DFT results

formula  symmetry  case  method  electron affinity [eV]
monoclinic Cd3ZnSe3Te  Cm  (010) face, 6.4-Å-thick slab  DFT-r2SCAN  3.75